Calculated properties

Compound, Case, Functional, Remark, Desorption energy of the etch product [eV]
amorphous HfOF2, "reaction Hf* + 4 F* → Hf vacancy + HfF4(g) at a top Hf atom (originally bonded to 6 F), 1.39 nm² cell", RPBE//r2SCAN+rVV10, not checked against measurements; one site of one small amorphous model, 0.77